- wurtzite GaN (P63mc), Ca on Ga's site, charge 0, spin 1/2, about Cs symmetry, nucleus: Ca with 4 N at 2.20 to 2.26 Å, part of the defect, 2.26 Å from the atom with the most spin: DD-PBE0 on HSE06 geometries (remark: the isotropic part lacks core polarization) ⁴³Ca Fermi-contact hyperfine constant -5.72 MHz, anisotropic ⁴³Ca hyperfine constant b (A∥ = a + 2b) -6.83 MHz
- wurtzite aluminum nitride (#186), calcium-magnesium pair (Ca_Al–Mg_Al), charge +1, spin 3/2, about Cs symmetry, nucleus: Ca with 5 N at 2.20 to 2.75 Å, part of the defect, 2.2 Å from the atom with the most spin: r2SCAN on HSE06 geometries (remark: a state with opposed spins is lower; the ground state is unsure; the isotropic part lacks core polarization) ⁴³Ca Fermi-contact hyperfine constant -17.4 MHz, anisotropic ⁴³Ca hyperfine constant b (A∥ = a + 2b) 2.44 MHz